Simulation summary

* monoclinic KNa₃GeNb₂TeO₁₂ (space group C2/m), temperature: 1200: PET-MAD corrected by r²SCAN CTE anisotropy Δα (max − min over a, b and c) between 300 K and 1200 K, from MD using a DFT-corrected force field 7.2 10⁻⁶/K
* rhombohedral Sc₂Te₃ (space group R3̄m), temperature: 1200: PET-MAD corrected by r²SCAN CTE anisotropy Δα (max − min over a, b and c) between 300 K and 1200 K, from MD using a DFT-corrected force field 4.1 10⁻⁶/K